DFT results

Compound, Space group, System, Method, Remark, Defect formation energy at mid-gap [eV]
Ba5SrO6, C2/m, "Cl on O's site, site 8j at 0.24 0.34 0.74, in the growth that favours it most", r2SCAN with HSE06 band edges, further charges may be stable, -0.60